Computed values

Compound, Symmetry, Case, expt., Functional, Remark, Result
zinc-blende mercury selenide, -, +0.75% biaxial strain in the (001) plane, -, r2SCAN meta-GGA, -, frequency of the lowest Γ-point optical mode (negative values denote imaginary frequencies) 112.2 1/cm
B2 IrZr, -, -, a = 3.318 Å (B2), r2SCAN meta-GGA, -, D_calc 13.13 g cm⁻³; average nearest-neighbor distance ⟨d_NN⟩ 2.855 angstrom; a-axis length 3.297 angstrom; Zr-site bond length averaged over the 8 nearest neighbours 2.855 angstrom
tetragonal HfNbO4, #115, -2% biaxial strain in the (001) plane, -, DFT (PBE), -, strain-induced change in total energy 16.77 meV per atom; mean in-plane stress σ_∥ (positive = tensile) -12.07 GPa
tetragonal Ag2Al9Cu, #123, "+2.4% biaxial strain in the (001) plane, other dimensions held", -, PET-OMat-S (machine-learned potential), -, strain-induced change in total energy 9.336 meV per atom; mean in-plane stress σ_∥ (positive = tensile) 3.702 GPa
hexagonal molybdenum mononitride, #189, on the lattice of TaN, -, DFT (PBEsol), -, density of electronic states g(E) within roughly 0.2 eV on either side of the Fermi level 0.947 states/eV per atom
3R-tungsten disulfide, #160, -, -, PBE+D3(BJ), -, static relative permittivity 12
rhombohedral LaO6Y3, #148, R3 order with 12% unlike pairs, -, DFT (PBE), doubtful: it includes the strain energy of another functional's geometry, energy relative to the R3 ordering with 50% unlike pairs 7.478 meV per atom
Mn3Co3AsP2, P-62m, -, -, DFT (PBE), -, net magnetic moment μ 1.0 Bohr magnetons per atom